Calculated properties

Compound & Symmetry & Case & Functional & Remark & Near-Fermi-level density of states (DOS, window half-width ≈ 0.4 eV) [states/eV per atom] & Spin polarization P close to the Fermi level [%] & Highest spin moment of any atom [Bohr magnetons] \\
\hline
FeV2O4 & Fd-3m & Mn substituting for V, 1 in 8 & hybrid DFT (HSE06) & doubtful: the run may have ended in a false, metastable or unconverged electronic or spin state & 0.095 & 100 & 4.160 \\